Computed values

crystal, space group, case, theory, surface energy [J/m²]
(0 0 1)-oriented Fe5B3 surface, I4/mcm, "top layer half a plane of B, then 2 Fe", DFT (r2SCAN), 2.6
BiMg2O2(PO4), Cmcm, "(1 1 0) face, top layer MgO, then 2 O", DFT (r2SCAN), 1.1
LaCrSe3, Pnma, "(001) surface, ending in Se over La", DFT (r2SCAN), 0.7
(1 0 0)-oriented FeCr2Te4 surface, C2/m, "top layer half a plane of Fe, then 2 Te", DFT (r2SCAN), 0.3
(1 0 -1)-oriented CuAs2 surface, P2_1/c, "top layer Cu, then As", DFT (r2SCAN), 0.7
(1 0 0)-oriented olivine-type Mg2SnSe4 surface, -, "top layer Mg, then 2 Se", r²SCAN+rVV10, 0.5
Rb3NaTiO4, P21/c, "(100) surface, ending in Rb over O", DFT (r2SCAN), 0.3
Pb2CdO2Cl2, C2/m, "(001) surface, ending in Cl over Pb", r²SCAN+rVV10, 0.2
(1 1 0)-oriented Na2CdCl4 surface, Pbam, "top layer Na, then Cl", DFT (r2SCAN), 0.3
(1 1 0)-oriented Hg2CdS3 surface, Cmc2_1, "top layer HgCdS2, then Hg2S2", r²SCAN+rVV10, 0.4
(1 0 0)-oriented Ta3Si2 surface, P4/mbm, "top layer half a plane of Ta, then Si", DFT (r2SCAN), 2.5
Zn2SiO4, R-3, "(11-20) surface, ending in half a plane of O over 2 O and Zn2Si", DFT (r2SCAN), 1.1
Sc2SbSe, Pmmn, "(011) surface, ending in Se over Sc", DFT (r2SCAN), 0.8
(1 0 0)-oriented Cr2XeF10 surface, P-1, "top layer F, then XeF", r²SCAN+U+rVV10, 0.1
(1 0 1)-oriented γ-CuTi-type ZrAg surface, -, "top layer Zr, then Ag", DFT (r2SCAN), 1.8
(1 0 1)-oriented Zr2Ag surface, I4/mmm, "top layer half a plane of Ag, then Zr", DFT (r2SCAN), 1.8
(10-11)-oriented Zr3Al4C6 surface, R-3m, "top layer C, then Zr and Al", DFT (r2SCAN), 2.6
Sc2Mo3Si4, Pnma, "(010) surface, ending in Si over Sc", DFT (r2SCAN), 2.0
(0001)-oriented LuCuSi surface, P6_3/mmc, "top layer half a plane of Lu, then CuSi", DFT (r2SCAN), 1.8
(0 1 1)-oriented AgCoPO4 surface, P-1, "top layer 2 O, then AgCoP", r²SCAN+U, 0.6
Mn3Al5, I4/mmm, "(101) surface, ending in half a plane of Al over Al and Mn", DFT (r2SCAN), 1.7
(1 1 0)-oriented Ti4P3 surface, I-43d, "top layer half a plane of Ti, then TiP", DFT (r2SCAN), 1.9
(1 1 0)-oriented Zr6ZnSn surface, Pm-3, "top layer half a plane of ZnSn, then 2 Zr", DFT (r2SCAN), 1.8
(1 1 0)-oriented RbSm3F10 surface, Fm-3m, "top layer F (out of 5 F), then 2 F, 2 Sm, 4 F (out of 5 F) and Rb2Sm2F6", DFT (r2SCAN), 0.7